Relaxed structures from a DFT study of interstitial Na in Ga3AlAs4 (P-43m)

They can include metastable forms and reference structures, such as a clean host or a free molecule. Learned potentials proposed many of the starting structures, and made any amorphous part.

A periodic cell (Al6As24Ga18Na, charge +1), relaxed in r2SCAN:
49
Lattice="-5.6712 -5.6712 5.6712 -5.6712 5.6712 5.6712 -5.6712 0 -11.3425" pbc="T T T"
As -7.117 1.422 -7.094
Ga -8.644 -2.726 -5.794
Al -5.708 0.027 -5.664
Ga -8.534 2.841 -5.686
As -9.972 -4.264 -4.27
As -7.11 -1.401 -4.262
As -9.946 1.422 -4.266
As -4.275 1.42 -4.256
Ga -11.396 -2.851 -2.869
Ga -8.516 0.025 -2.855
Ga -2.829 0.024 -2.856
Ga -11.388 2.807 -2.856
Ga -5.683 2.839 -2.836
Ga -5.578 -2.727 -2.728
As -9.877 -1.493 -1.501
As -12.792 1.399 -1.425
As -7.106 1.424 -1.426
As -4.205 -1.338 -1.346
As -10.023 4.171 -1.341
Al -11.254 -0.111 -0.113
Ga -8.51 -2.855 0.011
Al -5.706 0.033 0.019
Al -0.029 -0.009 -0.021
Ga -8.505 2.81 0.025
As -12.774 -1.426 1.408
As -7.118 -1.406 1.404
As -1.43 -1.412 1.419
Na -12.82 1.433 1.445
As -9.943 1.401 1.423
As -4.276 1.443 1.411
As -7.104 4.255 1.416
Ga -5.715 -2.846 2.8
Ga -8.529 -0.014 2.847
Ga -2.846 0.029 2.801
Ga -5.694 2.839 2.837
Ga -14.319 -0.13 2.945
As -4.352 -1.337 4.172
As -7.12 1.426 4.244
As -4.283 4.251 4.249
As -7.102 -4.243 4.25
As -9.947 -1.419 4.254
As -12.771 1.4 4.271
Ga -8.528 -2.831 5.657
Al -11.35 -0.012 5.677
Al -5.722 0.027 5.678
Ga -8.508 2.824 5.691
As -7.12 -1.411 7.076
As -9.945 1.415 7.085
Ga -8.545 -0.015 8.501

A periodic cell (Al6As24Ga18Na, charge +1), relaxed in r2SCAN with forces of up to 0.14 eV/Å left:
49
Lattice="-5.6712 -5.6712 5.6712 -5.6712 5.6712 5.6712 -5.6712 0 -11.3425" pbc="T T T"
As -7.108 1.405 -7.1
As -9.928 4.256 -7.083
Ga -8.531 -2.869 -5.696
Al -5.698 -0.003 -5.692
Ga -8.527 2.81 -5.685
Al -11.304 -0.076 -5.623
As -9.947 -4.272 -4.277
As -7.13 -1.424 -4.295
As -9.935 1.405 -4.258
As -4.287 1.419 -4.285
Ga -11.362 -2.871 -2.855
Ga -5.765 -2.848 -2.877
Ga -8.535 -0.027 -2.855
Ga -2.861 0.058 -2.858
Ga -11.361 2.816 -2.856
Ga -5.697 2.828 -2.866
As -9.948 -1.447 -1.451
As -7.111 1.402 -1.46
As -7.132 -4.27 -1.447
As -4.349 -1.359 -1.374
As -12.784 1.406 -1.449
As -9.968 4.258 -1.45
Al -11.422 -0.073 -0.077
Ga -8.543 2.823 -0.099
Ga -8.536 -2.848 -0.027
Al -5.748 0.054 0.043
As -10 1.332 1.331
As -7.045 4.306 1.326
As -7.105 -1.455 1.389
As -12.795 -1.439 1.402
As -1.42 -1.415 1.419
As -4.246 1.398 1.411
Ga -5.689 -2.847 2.825
Ga -8.521 -0.087 2.836
Ga -14.211 -0.018 2.805
Ga -2.844 -0.019 2.84
Na -8.528 2.822 2.825
Ga -5.612 2.833 2.825
As -7.097 -4.258 4.245
As -9.95 -1.454 4.245
As -4.263 -1.444 4.234
As -7.035 1.342 4.309
Al -11.309 0.053 5.595
Ga -8.516 -2.854 5.659
Ga -8.526 2.835 5.73
Al -5.691 5.661 5.657
As -7.11 -1.449 7.086
As -9.942 1.4 7.095
Ga -8.516 -0.024 8.492

A periodic cell (Al6As24Ga18Na, charge +1), relaxed in r2SCAN:
49
Lattice="-5.6712 -5.6712 5.6712 -5.6712 5.6712 5.6712 -5.6712 0 -11.3425" pbc="T T T"
As -9.912 -1.456 -7.089
As -7.104 1.364 -7.129
Al -5.73 -0.104 -5.75
Ga -8.512 -2.904 -5.692
Ga -8.515 2.768 -5.705
Al -11.296 5.56 -5.636
As -9.928 -4.303 -4.266
As -12.748 -1.452 -4.262
As -7.109 -1.479 -4.28
As -4.323 1.306 -4.337
As -9.933 1.368 -4.286
Ga -11.351 -2.894 -2.86
Ga -8.526 -0.055 -2.884
Ga -2.841 -0.136 -2.861
Ga -11.353 2.762 -2.86
Ga -5.765 2.798 -2.874
As -9.952 -1.448 -1.464
As -7.122 1.364 -1.455
As -9.935 4.188 -1.459
As -4.267 -1.492 -1.437
As -12.768 1.363 -1.438
Ga -8.526 -2.875 -0.11
Al -5.632 0.008 -0.082
Al -11.357 -0.048 -0.027
Ga -8.525 2.784 -0.037
As -7.036 -1.402 1.326
As -12.793 -1.452 1.37
As -9.949 1.384 1.378
As -4.263 1.364 1.411
As -7.092 4.177 1.382
Na -8.499 -2.886 2.819
Ga -5.592 -2.877 2.819
Ga -14.197 -0.057 2.81
Ga -2.84 -0.06 2.81
Ga -8.518 0.032 2.808
Ga -11.36 2.789 2.802
Ga -5.675 2.789 2.82
As -12.771 1.364 4.21
As -7.084 1.383 4.24
As -4.249 4.192 4.228
As -7.029 -4.368 4.297
As -9.999 -1.404 4.289
Al -5.675 -0.046 5.649
Ga -8.506 -2.88 5.73
Al -11.4 0.008 5.701
Ga -8.502 2.786 5.654
As -9.905 1.362 7.071
As -7.096 4.187 7.082
Ga -8.505 -0.059 8.498

A periodic cell (Al12As48Ga36Na, charge +1), relaxed in r2SCAN:
97
Lattice="5.6712 11.3425 5.6712 5.6712 5.6712 -11.3425 -5.6712 11.3425 -5.6712" pbc="T T T"
As 1.383 18.421 -15.592
Ga 2.721 16.888 -14.064
As 4.241 12.761 -12.762
As 4.251 24.098 -12.757
As 1.34 15.513 -12.684
As 4.247 18.423 -12.726
Al 5.65 11.362 -11.334
Ga 2.845 14.148 -11.307
Al -0.023 17.013 -11.31
Al 5.677 16.999 -11.329
Ga 2.823 19.851 -11.322
Al 5.653 22.702 -11.317
As 4.26 9.915 -9.94
As 1.409 12.737 -9.915
As 7.083 12.756 -9.923
As -1.431 15.58 -9.917
As 4.255 15.59 -9.918
As 1.413 18.42 -9.916
As 7.086 18.42 -9.918
As 4.254 21.263 -9.918
As 7.089 24.101 -9.914
Ga 5.658 8.509 -8.494
Ga 2.865 11.344 -8.526
Ga 8.493 11.346 -8.495
Ga 0.007 14.177 -8.505
Ga 5.669 14.169 -8.501
Ga 2.837 17.006 -8.502
Ga 8.503 16.996 -8.506
Ga -0.002 19.843 -8.503
Ga 5.669 19.84 -8.502
Ga 2.82 22.666 -8.504
Ga 8.499 22.672 -8.501
Ga 5.631 25.483 -8.514
As 1.486 9.849 -7.158
As 4.259 7.065 -7.089
As 7.084 9.918 -7.083
As -1.416 12.746 -7.098
As 4.257 12.75 -7.083
As 1.414 15.593 -7.085
As 7.085 15.584 -7.089
As 4.254 18.421 -7.086
As 9.917 18.418 -7.088
As 1.408 21.255 -7.082
As 7.083 21.259 -7.084
As 4.235 24.076 -7.082
Al 0.106 11.226 -5.776
Ga -2.95 14.276 -5.779
Ga 2.864 8.479 -5.659
Al 5.671 11.335 -5.667
Ga 2.842 14.179 -5.677
Ga 8.497 14.167 -5.67
Al 0.005 17.016 -5.676
Al 5.669 16.996 -5.681
Al 11.326 16.995 -5.678
Ga 2.833 19.838 -5.675
Ga 8.5 19.838 -5.674
Al 5.667 22.672 -5.672
As 1.411 7.09 -4.263
As -1.416 9.903 -4.257
As 4.256 9.921 -4.251
As 1.428 12.749 -4.258
As 7.084 12.748 -4.252
As -1.422 15.616 -4.252
As 4.26 15.587 -4.252
As 9.917 15.586 -4.256
As 1.415 18.425 -4.253
As 7.088 18.405 -4.269
As 4.251 21.259 -4.259
Na -1.448 12.772 -4.222
Ga 2.847 5.691 -2.856
Ga 2.863 17.031 -2.852
Ga 5.663 19.817 -2.87
Ga 0.008 8.497 -2.824
Ga 2.838 11.325 -2.826
Ga 5.674 14.167 -2.832
Ga 8.502 17 -2.836
Ga -0.005 19.84 -2.837
Ga 2.828 22.665 -2.84
Ga 0.108 14.278 -2.723
As 1.345 4.314 -1.487
As 4.252 7.084 -1.414
As 1.416 9.916 -1.408
As 4.255 12.748 -1.416
As 7.084 15.59 -1.415
As 4.265 18.431 -1.413
As 1.409 21.26 -1.416
As 1.484 15.66 -1.347
Ga 2.837 8.498 0.007
Al 5.669 11.329 0.001
Ga 2.856 14.151 0.024
Ga 8.497 14.168 -0.002
Al 5.673 17.004 -0.002
Ga 2.825 19.837 -0.009
As 4.255 9.918 1.417
As 7.086 12.746 1.416
As 4.253 15.596 1.417
Ga 5.644 14.148 2.813

A periodic cell (Al6As24Ga18Na, charge +1), relaxed in r2SCAN:
49
Lattice="-5.6712 -5.6712 5.6712 -5.6712 5.6712 5.6712 -5.6712 0 -11.3425" pbc="T T T"
As -7.088 1.393 -7.096
Ga -8.504 -2.773 -5.674
Al -5.665 0.003 -5.668
Ga -8.502 2.775 -5.674
As -9.919 1.393 -4.253
As -4.233 1.401 -4.264
As -10.001 -4.188 -4.192
As -7.071 -1.407 -4.25
Ga -11.278 2.904 -2.906
Ga -11.401 -2.766 -2.772
Ga -8.488 -0.003 -2.835
Ga -2.835 -0.017 -2.842
Ga -5.602 2.763 -2.773
As -12.677 1.483 -1.485
As -7.065 -4.24 -1.405
As -9.89 -1.418 -1.409
As -4.254 -1.416 -1.424
As -7.087 1.398 -1.401
As -9.916 4.258 -1.402
Ga -8.489 -2.841 0.012
Na -14.174 -0.002 -0.002
Al -11.252 0.013 0.008
Al -5.668 -0.019 -0.001
Al -0.086 0.013 -0.011
Ga -8.497 2.831 -0.004
As -7.083 -1.417 1.419
As -1.447 -1.419 1.405
As -9.897 1.433 1.439
As -4.247 1.399 1.396
As -7.093 4.257 1.401
As -12.672 -1.48 1.479
Ga -5.674 -2.832 2.832
Ga -8.502 -0.016 2.837
Ga -2.849 -0.004 2.83
Ga -11.335 2.839 2.835
Ga -5.734 2.763 2.767
Ga -14.164 0.01 2.897
As -7.11 -4.238 4.228
As -4.267 -1.406 4.246
As -4.336 4.192 4.19
As -9.916 -1.412 4.267
As -7.103 1.401 4.259
Ga -8.511 -2.84 5.668
Al -11.341 -0.004 5.67
Al -5.673 0.003 5.665
Ga -8.52 2.83 5.653
As -7.094 -1.413 7.069
As -9.943 1.432 7.072
Ga -8.518 0.01 8.442

A periodic cell (Al6As24Ga18Na, charge +1), relaxed in HSE06:
49
Lattice="-5.6712 -5.6712 5.6712 -5.6712 5.6712 5.6712 -5.6712 0 -11.3425" pbc="T T T"
As -7.117 1.422 -7.094
Ga -8.644 -2.726 -5.794
Al -5.708 0.027 -5.664
Ga -8.534 2.841 -5.686
As -9.972 -4.264 -4.27
As -7.11 -1.401 -4.262
As -9.946 1.422 -4.266
As -4.275 1.42 -4.256
Ga -11.396 -2.851 -2.869
Ga -8.516 0.025 -2.855
Ga -2.829 0.024 -2.856
Ga -11.388 2.807 -2.856
Ga -5.683 2.839 -2.836
Ga -5.578 -2.727 -2.728
As -9.877 -1.493 -1.501
As -12.792 1.399 -1.425
As -7.106 1.424 -1.426
As -4.205 -1.338 -1.346
As -10.023 4.171 -1.341
Al -11.254 -0.111 -0.113
Ga -8.51 -2.855 0.011
Al -5.706 0.033 0.019
Al -0.029 -0.009 -0.021
Ga -8.505 2.81 0.025
As -12.774 -1.426 1.408
As -7.118 -1.406 1.404
As -1.43 -1.412 1.419
Na -12.82 1.433 1.445
As -9.943 1.401 1.423
As -4.276 1.443 1.411
As -7.104 4.255 1.416
Ga -5.715 -2.846 2.8
Ga -8.529 -0.014 2.847
Ga -2.846 0.029 2.801
Ga -5.694 2.839 2.837
Ga -14.319 -0.13 2.945
As -4.352 -1.337 4.172
As -7.12 1.426 4.244
As -4.283 4.251 4.249
As -7.102 -4.243 4.25
As -9.947 -1.419 4.254
As -12.771 1.4 4.271
Ga -8.528 -2.831 5.657
Al -11.35 -0.012 5.677
Al -5.722 0.027 5.678
Ga -8.508 2.824 5.691
As -7.12 -1.411 7.076
As -9.945 1.415 7.085
Ga -8.545 -0.015 8.501

A periodic cell (Al6As24Ga18Na, net moment 1 μB), relaxed in HSE06:
49
Lattice="-5.6712 -5.6712 5.6712 -5.6712 5.6712 5.6712 -5.6712 0 -11.3425" pbc="T T T"
As -7.112 1.425 -7.093
Ga -8.639 -2.718 -5.788
Al -5.706 0.022 -5.665
Ga -8.539 2.845 -5.683
As -9.971 -4.27 -4.27
As -7.107 -1.384 -4.263
As -9.944 1.418 -4.259
As -4.277 1.424 -4.258
Ga -11.389 -2.842 -2.87
Ga -8.52 0.009 -2.852
Ga -2.832 0.031 -2.857
Ga -11.385 2.82 -2.854
Ga -5.686 2.847 -2.835
Ga -5.585 -2.719 -2.731
As -9.892 -1.477 -1.487
As -4.205 -1.345 -1.353
As -12.792 1.399 -1.433
As -7.11 1.421 -1.429
As -10.019 4.187 -1.342
Al -11.264 -0.111 -0.104
Ga -8.511 -2.847 0.005
Al -5.711 0.029 0.008
Al -0.025 -0.012 -0.013
Ga -8.504 2.822 0.022
As -12.779 -1.421 1.407
As -7.113 -1.413 1.403
As -1.437 -1.416 1.416
Na -12.814 1.44 1.441
As -9.936 1.404 1.422
As -4.284 1.436 1.406
As -7.1 4.252 1.423
Ga -5.714 -2.856 2.804
Ga -8.526 -0.011 2.844
Ga -2.845 0.034 2.804
Ga -5.694 2.823 2.839
Ga -14.31 -0.135 2.939
As -4.345 -1.344 4.175
As -4.285 4.249 4.248
As -7.099 -4.244 4.256
As -9.943 -1.423 4.254
As -12.77 1.397 4.27
As -7.118 1.424 4.253
Ga -8.53 -2.845 5.659
Al -11.356 -0.015 5.67
Al -5.71 0.028 5.682
Ga -8.514 2.811 5.692
As -7.116 -1.415 7.069
As -9.954 1.412 7.084
Ga -8.542 -0.014 8.497

A periodic cell (Al6As24Ga18Na, charge +1), relaxed in DD-RSH-CAM:
49
Lattice="-5.6712 -5.6712 5.6712 -5.6712 5.6712 5.6712 -5.6712 0 -11.3425" pbc="T T T"
As -7.113 1.418 -7.091
Ga -8.644 -2.727 -5.795
Al -5.708 0.029 -5.664
Ga -8.534 2.841 -5.686
As -9.975 -4.269 -4.273
As -7.105 -1.397 -4.266
As -9.949 1.418 -4.269
As -4.278 1.415 -4.259
Ga -11.395 -2.851 -2.869
Ga -8.516 0.024 -2.855
Ga -2.829 0.023 -2.856
Ga -11.388 2.807 -2.856
Ga -5.683 2.839 -2.836
Ga -5.578 -2.727 -2.728
As -9.882 -1.489 -1.496
As -12.788 1.394 -1.422
As -7.101 1.42 -1.423
As -4.209 -1.333 -1.341
As -10.028 4.176 -1.335
Al -11.255 -0.11 -0.113
Ga -8.51 -2.855 0.01
Al -5.706 0.034 0.02
Al -0.029 -0.008 -0.02
Ga -8.505 2.809 0.025
As -12.77 -1.422 1.403
As -7.113 -1.402 1.4
As -1.425 -1.408 1.414
Na -12.82 1.433 1.445
As -9.947 1.396 1.42
As -4.279 1.439 1.408
As -7.099 4.259 1.412
Ga -5.715 -2.846 2.799
Ga -8.529 -0.015 2.847
Ga -2.846 0.028 2.801
Ga -5.694 2.839 2.837
Ga -14.319 -0.131 2.945
As -4.356 -1.332 4.177
As -7.116 1.422 4.247
As -7.098 -4.247 4.254
As -9.951 -1.415 4.26
As -12.767 1.396 4.274
As -4.288 4.256 4.255
Ga -8.528 -2.832 5.657
Al -11.35 -0.011 5.677
Al -5.722 0.028 5.679
Ga -8.508 2.824 5.691
As -7.116 -1.407 7.072
As -9.948 1.411 7.082
Ga -8.545 -0.016 8.501

A periodic cell (Al6As24Ga18Na, net moment 1 μB), relaxed in DD-RSH-CAM:
49
Lattice="-5.6712 -5.6712 5.6712 -5.6712 5.6712 5.6712 -5.6712 0 -11.3425" pbc="T T T"
As -7.109 1.423 -7.089
Ga -8.641 -2.717 -5.791
Al -5.708 0.018 -5.662
Ga -8.538 2.846 -5.683
As -9.965 -4.272 -4.271
As -7.106 -1.391 -4.265
As -9.946 1.417 -4.261
As -4.281 1.421 -4.261
Ga -11.389 -2.844 -2.872
Ga -8.518 0.006 -2.854
Ga -2.831 0.032 -2.857
Ga -11.387 2.819 -2.854
Ga -5.581 -2.717 -2.729
As -9.892 -1.479 -1.487
As -12.789 1.397 -1.425
As -7.108 1.419 -1.428
As -4.205 -1.338 -1.346
As -10.025 4.184 -1.335
Al -11.264 -0.113 -0.104
Ga -8.51 -2.848 0.004
Al -5.713 0.031 0.009
Al -0.022 -0.009 -0.012
Ga -8.503 2.821 0.025
As -12.777 -1.417 1.405
As -7.112 -1.41 1.4
As -1.433 -1.412 1.413
Na -12.813 1.438 1.44
As -9.943 1.401 1.419
As -4.286 1.435 1.404
As -7.097 4.256 1.419
Ga -5.715 -2.857 2.803
Ga -11.358 -2.823 2.836
Ga -8.529 -0.01 2.843
Ga -2.844 0.036 2.804
Ga -5.694 2.824 2.84
Ga -14.312 -0.139 2.941
As -4.351 -1.338 4.175
As -7.096 -4.248 4.26
As -9.946 -1.419 4.257
As -12.769 1.396 4.265
As -7.117 1.422 4.254
As -4.287 4.253 4.25
Ga -8.53 -2.845 5.659
Al -11.358 -0.012 5.668
Al -5.711 0.03 5.683
Ga -8.513 2.811 5.693
As -7.114 -1.411 7.067
As -9.956 1.408 7.081
Ga -8.542 -0.013 8.498
